Within DFT (r2SCAN), an O atom (neighbours Zn at 2.02 Å (which has 4 O), In at 2.11 Å (5 O), In at 2.12 Å (5 O), In at 2.27 Å (5 O); 2.54 Å from the defect) at an O vacancy (charge +2; the missing O was bonded to 3 In; nearest metals In at 2.1 Å, In at 2.2 Å, In at 2.2 Å, Zn at 3.0 Å and In at 3.2 Å) in a-InGaZnO4 (remark: not checked against measurements; a learned potential made the glass; without the cell's charged background, about 0.2 eV higher per unit of positive charge; with the core hole its sign may differ) is found to have an O 1s BE shift (initial state only) vs. mean O BE of the defect-free film of 0.55 eV and an O 1s binding energy shift without final-state effects, relative to the same atom in the absence of the defect of 0.45 eV.

An O atom (bonded to 3 Ga; 3.40 Å from the defect) at an O vacancy (charge +2; the missing O was bonded to 4 Ga; nearest metals Ga at 2.1 Å, Ga at 2.2 Å, Ga at 2.3 Å, Ga at 2.4 Å and Ga at 3.3 Å) in a-Ga2O3 was studied in DFT (r2SCAN) (remark: not checked against measurements; a learned potential made the glass; without the cell's charged background, about 0.2 eV higher per unit of positive charge; with the core hole its sign may differ), where its O 1s BE shift (initial state only) vs. mean O BE of the defect-free film equals 0.07 eV and its O 1s binding energy shift without final-state effects, relative to the same atom in the absence of the defect equals -0.24 eV.